DFT results

[r²SCAN] Cu7Ag (C2/m, No. 12): Cu 3d contribution to N(EF) in states per eV per Cu atom = 0.095, Ag 4d contribution to N(EF) in states per eV per Ag atom = 0.055
[r²SCAN] Hf2Fe3Si (P63/mmc): Hf 5d contribution to N(EF) in states per eV per Hf atom = 0.37, Fe 3d contribution to N(EF) in states per eV per Fe atom = 0.32, Si 3p contribution to N(EF) in states per eV per Si atom = 0.15